Calculated properties

* bare TiN(100), reaction MoO2Cl2 → MoO2Cl* + Cl* at a full inhibitor layer of 3-hexyne (bound by hexyne → C6H9* + ½ H2; 2.8 per nm²), less one molecule per cell,, 1.78 nm² cell, gas at 10 Pa: transition-state theory on rev-vdW-DF2//r²SCAN+rVV10 (remark: not checked against measurements; its electronic state is in doubt; the product can fall back, so it assumes a further step that takes 1 s; with estimated vibrations) base-10 logarithm of the per-site net rate in s⁻¹ at 250 °C, assuming no competing reactions -6.4, base-10 logarithm of the per-site net rate in s⁻¹ at 400 °C, assuming no competing reactions -4.7, base-10 logarithm of the per-site net rate in s⁻¹ at 550 °C, assuming no competing reactions -3.7
* Ru(0001) (clean surface), reaction Ru(chd)(CO)3 → C9H7O3Ru* + H* (by C-H scission; Ru(chd)(CO)3 = tricarbonyl(1,3-cyclohexadiene)ruthenium) at a full inhibitor layer of butanal (bound by butanal → C4H7O* + ½ H2; 3.8 per nm²), 1.57 nm² periodic slab, gas held at 10 Pa: transition-state theory on rev-vdW-DF2//r²SCAN+rVV10 (remark: not checked against measurements; a product has no bond to the surface, and might desorb; assumes that the H is carried off; the inhibitors move aside, over an unknown barrier; with estimated vibrations) base-10 logarithm of the per-site net rate in s⁻¹ at 150 °C, assuming no competing reactions -11.4, base-10 logarithm of the per-site net rate in s⁻¹ at 250 °C, assuming no competing reactions -10.0, base-10 logarithm of the per-site net rate in s⁻¹ at 350 °C, assuming no competing reactions -9.0
* amorphous Al2O3 surface with an OH density of 7.2 nm⁻², reaction O-H* + MoOCl4 → O-MoOCl3* + HCl at a full inhibitor layer of ethanol (bound by EtOH + OH* → C2H5O* + H2O; 5.4 per nm²), 1.11 nm² periodic slab, gas held at 10 Pa: transition-state theory on HSE06-D3(BJ)//r²SCAN+rVV10 (remark: not checked against measurements; an unconfirmed saddle; one patch of a glass that a learned potential made; the separated products may be too high; the slab has a lower form; with estimated vibrations) base-10 logarithm of the per-site net rate in s⁻¹ at 250 °C, assuming no competing reactions 0.6, base-10 logarithm of the per-site net rate in s⁻¹ at 400 °C, assuming no competing reactions 0.5, base-10 logarithm of the per-site net rate in s⁻¹ at 550 °C, assuming no competing reactions 0.4
* amorphous SiO2 surface with an OH density of 4.1 nm⁻², reaction O-H* + Ru(acac)2(CO)2 → O-Ru(acac)(CO)2* + Hacac (Ru(acac)2(CO)2 = bis(acetylacetonato)dicarbonylruthenium), 1.45 nm² periodic slab, gas held at 10 Pa: transition-state theory on r²SCAN+rVV10 (remark: this method missed its lab check on sticking probabilities; an approximate top, which may be no true saddle; crowded by its periodic images; one patch of a glass that a learned potential made; the product can fall back, so it assumes a further step that takes 1 s; the saddle may be that of another motion; the slab has a lower form) base-10 logarithm of the per-site net rate in s⁻¹ at 150 °C, assuming no competing reactions -6.8, base-10 logarithm of the per-site net rate in s⁻¹ at 250 °C, assuming no competing reactions -7.8, base-10 logarithm of the per-site net rate in s⁻¹ at 350 °C, assuming no competing reactions -6.3, base-10 logarithm of the per-site net rate in s⁻¹ at 450 °C, assuming no competing reactions -5.2
* Cu(111) (clean surface), reaction [C6H13S]* + HfCp(NMe2)3 → NMe2* + [C6H13S]Hf(C5H5)(NMe2)2 (HfCp(NMe2)3 = (cyclopentadienyl)tris(dimethylamido)hafnium) at a full inhibitor layer of hexanethiol (bound by HexSH → C6H13S* + ½ H2; 6.1 per nm²), less one molecule per cell,, 1.48 nm² periodic slab, gas held at 10 Pa: transition-state theory on r²SCAN+rVV10 (remark: not checked against measurements; a lower path may exist; a surface atom is drawn up, over an unknown barrier; an inhibitor lifts off the surface, over an unknown barrier; from a constrained structure, not a true saddle; the final products' energy is unknown; with estimated vibrations) base-10 logarithm of the per-site net rate in s⁻¹ at 150 °C, assuming no competing reactions -64.2, base-10 logarithm of the per-site net rate in s⁻¹ at 250 °C, assuming no competing reactions -52.4, base-10 logarithm of the per-site net rate in s⁻¹ at 350 °C, assuming no competing reactions -44.4
* a-Si3N4 with 4.3 NH2/nm² and 4.3 NH/nm², reaction C6H4N3* + H2O → benzotriazole + OH* at a full inhibitor layer of benzotriazole (bound by benzotriazole + NH2* → C6H4N3* + NH3; 3.4 per nm²), 1.16 nm² periodic slab, gas held at 10 Pa: transition-state theory on HSE06-D3(BJ)//r²SCAN+rVV10 (remark: r2SCAN+rVV10 missed its lab check on layers' densities and losses; its edge-sharing tetrahedra may be unusually reactive; one patch of a glass that a learned potential made; the loss may only thin the layer; the saddle covers only part of the step; the slab has a lower form; the top comes before the co-reactant splits) base-10 logarithm of the per-site net rate in s⁻¹ at 150 °C, assuming no competing reactions -15.9, base-10 logarithm of the per-site net rate in s⁻¹ at 250 °C, assuming no competing reactions -12.9, base-10 logarithm of the per-site net rate in s⁻¹ at 350 °C, assuming no competing reactions -10.8, base-10 logarithm of the per-site net rate in s⁻¹ at 450 °C, assuming no competing reactions -9.3
* bare W(110), reaction [C2H3O2]* + Mo(C6H6)2 → [C2H3O2]Mo(C6H6)* + C6H6 at a full inhibitor layer of acetic acid (bound by AcOH → C2H3O2* + ½ H2; 7.4 per nm²), less one molecule per cell,, 1.48 nm² cell, gas at 10 Pa: transition-state theory on r²SCAN+rVV10 (remark: not checked against measurements; a lower path may exist; a structure isn't fully relaxed; from a constrained structure, not a true saddle; the top may be a constrained point on the way into the layer; the true top may be higher; with estimated vibrations) base-10 logarithm of the per-site net rate in s⁻¹ at 150 °C, assuming no competing reactions -29.5, base-10 logarithm of the per-site net rate in s⁻¹ at 250 °C, assuming no competing reactions -24.0, base-10 logarithm of the per-site net rate in s⁻¹ at 350 °C, assuming no competing reactions -20.2
* amorphous HfO2 surface with an OH density of 6.7 nm⁻², reaction O-H* + MoCl5 → O-MoCl4* + HCl at a full inhibitor layer of acetic acid (bound by AcOH + OH* → C2H3O2* + H2O; 6.7 per nm²), less one molecule per cell,, 1.19 nm² periodic slab, gas held at 10 Pa: transition-state theory on HSE06-D3(BJ)//r²SCAN+rVV10 (remark: not checked against measurements; a surface atom is drawn up, over an unknown barrier; from a constrained structure, not a true saddle; one patch of a glass that a learned potential made; other bonds change too; with estimated vibrations) base-10 logarithm of the per-site net rate in s⁻¹ at 250 °C, assuming no competing reactions -17.4, base-10 logarithm of the per-site net rate in s⁻¹ at 400 °C, assuming no competing reactions -13.9, base-10 logarithm of the per-site net rate in s⁻¹ at 550 °C, assuming no competing reactions -11.8